First-principles data

## the reaction CH3CCHC(CH2)O* → CH3CCHC(CH)O* + H* on Mo(321)
optB88-vdW//rev-vdW-DF2 results
remark: the same calculation in rev-vdW-DF2 missed its lab check
energy barrier for the surface reaction from the adsorbed initial state: 0.88 eV

## amorphous InGaZnO4 (a-InGaZnO4), In atom (neighbours O at 2.03, 2.13, 2.18 and 2.20 Å; nearest metal Zn at 3.03 Å; 1.82 Å from the defect) with the most spin in its sphere at an O vacancy (charge +1; the missing O was bonded to 2 In, 1 Ga and 1 Zn; nearest metals In at 1.8 Å, In at 2.1 Å, Ga at 2.1 Å, Zn at 2.7 Å and In at 3.1 Å)
LAK on r²SCAN geometries results
remark: a learned potential made the glass
s-like net spin within the atom's PAW radius: 0.085 electrons
p-orbital spin population in the atom's PAW sphere: 0.074 electrons
d contribution to the atomic spin moment inside the PAW sphere: 0.006 electrons

## reaction between adsorbed CH and one oxygen adatom giving adsorbed OH and a carbon adatom on the (10-11) face of ruthenium
RPBE//rev-vdW-DF2 results
remark: not checked against measurements
reaction energy relative to isolated adsorbed species, without coadsorbate interactions: 0.57 eV

## parallel bilayer of SnSe2 sliding from AbC AbC to AbC BcA stacking, site order: bottom to top, uppercase = anion
r²SCAN+rVV10 results
lattice constant a (taken from the isolated layer and kept fixed): 3.816 Å

## isolated neutral Ni–Hg atom pair, CM-frame energies, classical scattering off the repulsive wall of the lowest electronic state found
scalar-relativistic ωB97M-V results
remark: not checked against measurements
momentum-transfer cross section at 100 eV: 4.63 Å²
momentum-transfer cross section at 300 eV: 2.94 Å²
momentum-transfer cross section at 1000 eV: 1.65 Å²
momentum-transfer cross section at 3000 eV: 0.926 Å²

## hexagonal GeO2, Ru interstitial defect
DD-RSH-CAM results
nearest-neighbour Ru–O distance, charge state +5: 1.77 Å
nearest-neighbour Ru–O distance, charge state +4: 1.80 Å
nearest-neighbour Ru–O distance, charge state +3: 1.81 Å
nearest-neighbour Ru–O distance, charge state +2: 2.01 Å
nearest-neighbour Ru–O distance, charge state 0: 2.09 Å

## gas-phase reaction Hf(CH3O)3Cp + cyclo[OSiH2OSiH2OSiH2] → Hf(OSiH2OSiH2OSiH2(cyclo[CHCHCHCHCH]))(CH3O)3, second reactant: a molecular model of a siloxane ring of three Si; surface modeled: silica
ωB97X-D3(BJ) results
remark: the new group bends back onto the metal, which a surface may not allow
r(Hf···C) in the product (cleaved bond): 4.40 Å
Hf–C Mayer bond order in the product (broken bond): 0.00
distance between the newly bonded Hf and O atoms in the product: 2.00 Å
Hf–O Mayer bond order in the product (new bond): 0.84
distance between the newly bonded Si and C atoms in the product: 1.89 Å
Si–C Mayer bond order in the product (new bond): 0.94

## polar Pca2₁ ZrO2 containing Y on 6.25% of cation sites together with compensating O-site vacancies on 1.56% of O sites, Zr30Y2O63 SQS (one configuration), (111) film strained biaxially by 0%, collective polarization reversal, anions crossing the cation planes, Pbcm-mediated
GGA-PBEsol results
remark: the same calculation in r2SCAN+rVV10 missed its lab check; real films switch at far lower fields
intrinsic E_c from the steepest slope of the path (forward): 16.2 MV/cm
intrinsic coercive field from the maximum slope of the switching path, backward: 15.0 MV/cm

## OH-covered wurtzite CoO(0001) (5.7 bridging OH/nm²) as a model for the native oxide on Co, reaction O-H* + MoO2Cl2 → O-MoO2Cl* + HCl, supercell area of 1.40 nm²
r²SCAN+rVV10 results
remark: a structure isn't fully relaxed; other bonds change too
transition-state Bader charge of the reacting O atom: -1.26 e
transition-state Bader charge of the reacting H atom: 0.60 e
transition-state Bader charge of the reacting Mo atom: 2.59 e
transition-state Bader charge of the reacting Cl atom: -0.73 e

## bare (110)-oriented tantalum surface, ordered monolayer of the carboxylic acid C19H38O2 (R-COOH → RCOO* + ½ H2, R = octadecyl), 2-molecule cell, 3.72 molecules/nm²
BEEF-vdW on rev-vdW-DF2 geometries results
remark: not checked against measurements
work function of the bare surface: 5.01 eV

## diamond-cubic Ge, vacancy, spin state with total moment 1 μB for defect charge -3 and 0 μB for defect charge -4
r²SCAN results
remark: one charge would lose its carrier to a band; depends on the cell's size; this method missed its lab check
(3-/4-) level relative to the valence band maximum: 0.62 eV
(3-/4-) level's depth below the conduction band minimum: -0.17 eV

## amorphous InGaZnO_x (In/Ga/Zn molar ratio 2/2/1), Ga atom (neighbours O at 1.82, 1.82 and 1.91 Å; H at 1.54 Å; nearest metal In at 3.01 Å; 1.54 Å from the defect) at interstitial H (charge -1; as H on metal; nearest metals Ga at 1.5 Å, Ga at 2.5 Å, In at 2.6 Å, In at 3.0 Å and In at 3.1 Å)
LAK on r²SCAN geometries results
remark: such values missed their lab check; a learned potential made the glass; usually not the lowest form at this charge; includes a lasting rearrangement of the glass
gallium-71 quadrupolar coupling C_Q: 26.6 MHz
quadrupole asymmetry parameter η: 0.78

## H-covered Si(001)-2×1, with its top layer of Ge, reaction H* + H* → H2(g) (recombinative desorption) at neighbouring atoms of two dimers in one row (Ge-H and Ge-H), surface supercell of 2.36 nm²
transition-state theory on r²SCAN+rVV10 results
remark: this method missed its lab check on barriers
log10(k/s⁻¹) at 400 °C: 1.7
log10(k/s⁻¹) at 600 °C: 4.6
log10(k/s⁻¹) at 800 °C: 6.5
log10(k/s⁻¹) at 1000 °C: 7.8

## lutetium germanide (LuGe2) (Cmcm), crystal structure from r2SCAN, cell edges c, a, b in order of increasing length
r²SCAN + Boltzmann transport with a constant mean free path results
remark: this method missed its lab check; so anisotropic that a polycrystal's value can lie far from the mean
ordinary Hall coefficient for B ∥ a and ω_cτ ≪ 1 at 295 K (R_H < 0 for electrons): 2.43 ×10⁻¹⁰ m³/C
ordinary low-field Hall coefficient R_H for B ∥ b at 295 K (negative for electrons): 1.15 ×10⁻¹⁰ m³/C
weak-field ordinary Hall constant at 295 K for a c-axis field (positive if hole-like): 5.23 ×10⁻¹⁰ m³/C
ordinary ⟨R_H⟩ (295 K, B → 0, orientation average): 2.94 ×10⁻¹⁰ m³/C

## polar orthorhombic (Pca21) ZrO2 with Gd on 12.5% of the cation sites, Ge on 6.25% of the cation sites and compensating vacancies on 3.12% of the O sites, stress-free, one quasi-random Zr26Gd4Ge2O62 cell
DFT-LDA results
remark: not checked against measurements; the polar phase is strongly distorted
bulk modulus K (VRH): 198 GPa
polycrystalline shear modulus in the Hill approximation: 82 GPa

## amorphous InGaZnO_x (In/Ga/Zn molar ratio 4/2/3), O atom (neighbours Zn at 1.94 Å (which has 4 O), Ga at 1.99 Å (5 O), In at 2.06 Å (5 O); 2.38 Å from the defect) at an O vacancy holding one H (charge -1; as H on metal; the missing O was bonded to 3 In and 1 Zn; nearest metals In at 2.2 Å, In at 2.2 Å, Zn at 2.3 Å, In at 2.3 Å and Ga at 3.2 Å)
HSE06 ΔSCF on r²SCAN geometries results
remark: not checked against measurements; a learned potential made the glass; it may ionize in a larger cell; metals trap two of the electrons, and in HSE06 such forms are almost never as stable as charge +1; without the cell's charged background, about 0.2 eV higher per unit of positive charge
XPS chemical shift ΔE_b of the O 1s level relative to its mean in the defect-free film: -0.81 eV

## inward diffusion of N at the Si-terminated tetragonal MoSi2(112) surface, the most weakly bound atom of an adsorbed layer of 4.8 N atoms/nm² (4 per cell), with the others left on the surface, from its most stable site on the surface to that up to 2.15 Å deep
BEEF-vdW on rescaled rev-vdW-DF2 geometries results
remark: not checked against measurements
overall energy barrier without zero-point correction: 2.02 eV

## monoclinic HfO2 (P21/c), As on O's site, on the O site with 3 Hf neighbours at a mean 2.08 Å, net spin 1 μB at charge 0 and 0 μB at charge -1
HISS results
remark: one charge is never the lowest (negative U); the host also self-traps holes; such values missed their lab check
photon energy of vertical emission on hole capture at charge -1, if radiative: 3.10 eV
E_opt (vertical), hole photoionization to the valence band from charge 0: 5.09 eV

## isolated neutral Al–Ta atom pair, lowest state found, head-on (180° c.m. scattering), c.m. energies
scalar-relativistic MP2 results
remark: not checked against measurements
classical turning point at 300 eV: 0.777 Å
classical turning point at 3000 eV: 0.3816 Å

## δ-ZnCl2(100) surface, ligand transfer Cl* + HCOOH → HCOO* + HCl, which hands HCOO to a top Zn atom (originally bonded to 4 Cl), cell area 1.82 nm²
transition-state theory on rev-vdW-DF2//r²SCAN+rVV10 results
remark: r2SCAN+rVV10 missed its lab check on barriers; a lower path may exist
log10 of the reaction rate per free site (s⁻¹) from the gas at 1 Torr and 150 °C: -6.8
log10 of the reaction rate per free site (s⁻¹) from the gas at 1 Torr and 250 °C: -5.3
log10 of the reaction rate per free site (s⁻¹) from the gas at 1 Torr and 350 °C: -4.2
log10 k_ads→TS (s⁻¹) at 150 °C, adsorbed state as reactant: 0.9
log10 k_ads→TS (s⁻¹) at 250 °C, adsorbed state as reactant: 3.1
log10 k_ads→TS (s⁻¹) at 350 °C, adsorbed state as reactant: 4.6

## isolated neutral Ca–Ni atom pair, lowest electronic state identified
scalar-relativistic r²SCAN results
HOMO energy at 1.1 Å: -3.62 eV
HOMO energy at 1.2 Å: -3.56 eV
HOMO energy at 1.3 Å: -3.55 eV
HOMO energy at 1.4 Å: -3.58 eV
HOMO energy at 1.5 Å: -3.63 eV
HOMO energy at 1.6 Å: -3.69 eV

## amorphous In-Ga-Zn oxide (In:Ga:Zn = 1:2:1), H atom (of a hydroxyl; nearest O at 0.977 and 1.90 Å; its O has In at 2.21 Å (which has 6 O), In at 2.25 Å (5 O)) at interstitial H (charge +1; as a hydroxyl; nearest metals Ga at 2.4 Å, In at 2.6 Å, In at 2.7 Å, In at 2.9 Å and In at 3.0 Å)
HSE06 on r²SCAN geometries results
remark: such values missed their lab check, which had only other elements; a learned potential made the glass
nuclear quadrupole coupling constant C_Q of ²H: 0.256 MHz
quadrupole asymmetry parameter η: 0.07

## amorphous WO3 with 4.1 OH per nm² (a model of tungsten's native oxide), reaction O-H* + Hf(MeCp)2Me(OMe) → O-Hf(MeCp)2Me* + MeOH (Hf(MeCp)2Me(OMe) = methoxo(methyl)bis(methylcyclopentadienyl)hafnium), 1.46 nm² cell, gas at 10 Pa
transition-state theory on rev-vdW-DF2//r²SCAN+rVV10 results
remark: this method missed its lab check on sticking probabilities; an upper limit; no saddle was found; one patch of a glass that a learned potential made
log10 of net reaction events per site per second at 150 °C, disregarding competing reactions: 4.1
log10 of net reaction events per site per second at 250 °C, disregarding competing reactions: 4.1
log10 of net reaction events per site per second at 350 °C, disregarding competing reactions: 4.0
log10 of net reaction events per site per second at 450 °C, disregarding competing reactions: 3.9

## Ni(dmap) adsorbed on Al/Ni-terminated NiAl(110), dmap: 1-dimethylamino-2-propoxide
optB88-vdW//rev-vdW-DF2 results
remark: the same calculation in rev-vdW-DF2 missed its lab check
ΔE_f (vs. Ni(s), CH4(g), H2O(g), NH3(g), H2(g)): 3.20 eV

## the reaction MoO2(NH3)Br* → MoO2(NH2)Br* + H* on Mo/N-terminated β-Mo2N(001)
rev-vdW-DF2 results
remark: this method puts whole depositions too far uphill
reaction energy relative to isolated adsorbed species, without coadsorbate interactions: -1.11 eV

## HF(ads) on freestanding ML-WS2, intact molecule, surface coverage 0.72 nm^-2
rev-vdW-DF2//r²SCAN+rVV10 results
remark: not checked against measurements
adsorption energy (negative if bound): -0.14 eV

## Ti(NMe2)4 adsorbed on Si(100)-(2×1), with one OH and one H on each dimer, and every OH on the same side of the row, intact molecule, surface coverage 0.85 nm^-2
r²SCAN+rVV10 results
sum of the net atomic Bader charges over the adsorbate: 0.11 e
vacuum-level change caused by the adsorbate: -0.77 eV

## single Ir adatom on fcc Co(100)
RPBE results
place-exchange energy with a surface atom: -0.293 eV

## TiN (Fm-3m), under a constant hydrostatic tension of 2 GPa, in tension along [111], other stresses relaxed, stress and strain counted from the hydrostatic state
r²SCAN results
Ti-N bond length (most elongated bond of this type) under a tensile strain of 0%: 2.121 Å
Ti-N bond length (most elongated bond of this type) under a tensile strain of 1%: 2.124 Å
Ti-N bond length (most elongated bond of this type) under a tensile strain of 2.5%: 2.130 Å
Ti-N bond length (most elongated bond of this type) under a tensile strain of 5%: 2.141 Å
Ti-N bond length (most elongated bond of this type) under a tensile strain of 7.5%: 2.154 Å
Ti-N bond length (most elongated bond of this type) under a tensile strain of 10%: 2.167 Å

## intermediate in the aqueous cleavage of the Si-O bond of SiH2(OSiH3)-OSiH3 (a cluster model of hydrogen silsesquioxane) by HF2⁻, 3 further explicit waters, etchant at 1 mol/L, associative path; at this point: adduct
B3LYP-D4/C-PCM results
distance between the central Si and the leaving O: 1.786 Å
new-bond length d(Si–F): 1.808 Å
angle of the new bond relative to the bond to the leaving group: 178 degrees

## bixbyite In2O3 (Ia-3), complex formed by C substituting for O and C substituting for O, defect charge +2, C2 point symmetry
HSE06 at r²SCAN's lattice results
C-C bond distance at the defect site: 1.250 Å

## SiOCH model surface of methylated a-SiO2 (2.8 Si-CH3/nm², 1.4 OH/nm²), reaction O-[C4H12NSi]* + MoCl5 → O-MoCl4* + [C4H12NSi]Cl at a full inhibitor layer of bis(dimethylamino)dimethylsilane (bound by SiMe2(NMe2)2 + H* → SiC4H12N* + C2H7N; 0.7 per nm²), 1.45 nm² periodic slab, gas held at 10 Pa
transition-state theory on rev-vdW-DF2//r²SCAN+rVV10 results
remark: not checked against measurements; one patch of a glass that a learned potential made; the adsorbed precursor is ionized, so this holds only at about one per cell; the slab may have a lower form; with estimated vibrations
log10 of net reaction events per site per second at 250 °C, disregarding competing reactions: -20.5
log10 of net reaction events per site per second at 400 °C, disregarding competing reactions: -16.1
log10 of net reaction events per site per second at 550 °C, disregarding competing reactions: -13.3